ωB97X-D3(BJ) gives the gas-phase abstraction Ti(CH3)2Cp2 + OH → Ti(CH2)(CH3)Cp2 + H2O a reacting C-H bond length in reactant 1 of 1.10 Å, a Mayer bond index for the C-H bond that reacts in the first reactant of 0.91, a Hirshfeld charge q_Ti in reactant 1 of 0.34 e and a Hirshfeld charge q(C) at the first reactant's reaction site of -0.28 e.